Computed values

gaseous La(iPr-fmd), name: (N,N'-diisopropylformamidinato)lanthanum | ωB97M-V//ωB97X-D3(BJ) | La 5d character of the excess-electron orbital in the relaxed anion: 90 % | weight of the relaxed anion's excess-electron orbital outside the span of the occupied free-atom shells: 8 % | root-mean-square orbital radius r_rms of the excess electron (relaxed anion): 2.0 angstrom